We ran HSE06 hybrid DFT on BaLaNO in R3m, no. 160 and found that its unit cell dimension a is 3.791 angstrom, its c lattice constant is 19.03 angstrom, its mass density is 6.440 g/cc, its mean nearest-neighbor separation is 2.601 angstrom and its average distance from Ba to its 6 nearest neighbors is 2.829 angstrom.
When YLuTa₂S₈ in P2/m, no. 10 (superlattice with a 1 + 1 repeat) is calculated with vdW-DF-cx (remark: doubtful: the gap is so narrow that the bands may be inverted), the CBM effective mass is 0.30 m_e.
We ran MS-PBEl on MgFePdPt in Pmmm (1 + 1 superlattice) and found that its DOS within ~0.4 eV of E_F is 0.509 states/eV per atom, its degree of spin polarisation around E_F is -54.59 % and its maximum local spin moment is 3.235 μB.
We ran DFT-LDA on ZrTe in P6̄m2, no. 187 and found that its spectral reflectance at 589 nm is 45.85 %, its refractive index n (λ = 589 nm) is 3.840, its extinction coefficient k at 589 nm is 2.223, its refractive index n (λ = 193 nm) is 1.538 and its extinction coefficient k at 193 nm is 2.649.
When an isolated sheet of Te₂Se (parallel bilayer, Te-on-Te stacking) is calculated with rVV10 (remark: doubtful: a label or description may not fit the structure that was computed), the bilayer binding energy is 0.450 J m-2.
We ran r2SCAN meta-GGA on ordered HfZr₀.₅Ti₀.₅N in Pm, no. 6 (superlattice with a 1 + 1 repeat) and found that its average distance from Zr to its 3 nearest neighbors is 2.289 angstrom and its average distance from Ti to its 3 nearest neighbors is 2.131 angstrom.
When NbNiPd in Pmmm, no. 47 (superlattice with a 1 + 1 repeat) is calculated with r2SCAN meta-GGA, the mass density is 9.992 g/cc, the mean nearest-neighbor separation is 2.660 angstrom, the unit cell dimension a is 2.822 angstrom, the unit-cell parameter b is 3.687 angstrom, the c lattice constant is 8.244 angstrom and the average distance from Pd to its 12 nearest neighbors is 2.745 angstrom.
We ran MACE-MPA-0 (machine-learned potential) on CrIrCo in P2₁/m, no. 11 and found that its bulk modulus is 248 GPa.
We ran BLYP on HfZrIr₃Ni₃ in Pmm2, no. 25 (superlattice with a 1 + 1 repeat) (remark: doubtful: it includes the strain energy of another functional's geometry) and found that its formation energy is -0.62 eV atom⁻¹.
We ran TASK on Sc₄Cu₂ZnAl in R3̄m, no. 166 and found that its DOS within ~0.4 eV of E_F is 0.603 states/eV per atom.
We ran DFT (PBEsol) on LiCuAl₂Se₂S₂ in C2, no. 5 (superlattice with a 1 + 1 repeat) and found that its CBM effective mass is 0.25 m_e.
We ran r2SCAN meta-GGA on CoNiPt₂ in Pmmm, no. 47 (superlattice with a 1 + 1 repeat) and found that its net magnetization is 0.91 μB per atom.
We ran r2SCAN+SOC on CsCl-type NdHg (remark: doubtful: differences from other cells or methods may come from unequal k-meshes, smearings or other settings) and found that its DOS within ~0.4 eV of E_F is 1.910 states/eV per atom, its maximum local spin moment is 3.134 μB and its largest absolute orbital contribution to an atom's magnetic moment is 1.109 μB.
When ordered Ta₀.₅Nb₀.₅B₂ in P6/mmm, no. 191 (superlattice with a 1 + 1 repeat) is calculated with RPA@r2SCAN, the formation energy is -0.70 eV atom⁻¹.
When HfTiFe8Zn2 in P-4m2 (1 + 1 superlattice) is calculated with v2-sregTM (remark: doubtful: differences from other cells or methods may come from unequal k-meshes, smearings or other settings), the net magnetization is 0.99 μB per atom.
Measurements on GaAs (F-43m) find a hole mass of 0.5 m_e (298 K). We ran HSE03 on wurtzite GaAs and found that its hole effective mass m_h* harmonically averaged over directions is 0.150 m_e.
When ordered TiTa₀.₅Nb₀.₅Bi in P4mm, no. 99 (superlattice with a 1 + 1 repeat) is calculated with rev-vdW-DF2 (remark: doubtful: it includes the strain energy of another functional's geometry), the formation energy is 0.03 eV atom⁻¹.
In experiments on BP (F-43m), the refractive index is 3.26 (at 514.5 nm, 298 K, Brewster angle). When zinc-blende BP in F4̄3m, no. 216 is calculated with r2SCAN meta-GGA, the absorption edge at α = 10 μm⁻¹ is 3.761 eV, the spectral reflectance at 589 nm is 26.58 %, the refractive index n (λ = 589 nm) is 3.128, the extinction coefficient k at 589 nm is 0.000, the refractive index n (λ = 193 nm) is 4.040 and the extinction coefficient k at 193 nm is 4.742.
We ran PET-OMat-S (machine-learned potential) on CoIrNiPtCu6 in Pm (1 + 1 superlattice) and found that its shear modulus (VRH average) is 72.01 GPa, its polycrystalline Young's modulus (Hill) is 189.6 GPa, its max. Γ phonon freq. (computed cell) is 258.7 cm-1, its VRH Poisson's ratio is 0.316, its polycrystalline longitudinal sound velocity is 4.743 km s⁻¹ and its transverse elastic wave velocity in the polycrystal is 2.458 km s⁻¹.
We ran SevenNet-l3i5 (machine-learned potential) on Zr₃Pt₂Ni in P2₁/m, no. 11 and found that its elastic Debye temperature θ_D is 200.1 K.
Experiment gives TiO2 (phase not stated) a band gap of 3.2 eV (bulk). When ramsdellite TiO₂ in Pnma, no. 62 is calculated with DFT-LDA, the computed energy gap is 2.50 eV.
We ran DFT (PBEsol) on Ti6WIr5 in Cmmm and found that its cell volume per atom is 14.7 Å3/atom.
When CrMnP2 in Pmn21 is calculated with SevenNet-0 (machine-learned potential), the cell volume per atom is 12.0 Å3/atom.
We ran LAK on YLuBiO₂ in Cmmm, no. 65 (superlattice with a 1 + 1 repeat) and found that its DOS within ~0.4 eV of E_F is 0.113 states/eV per atom.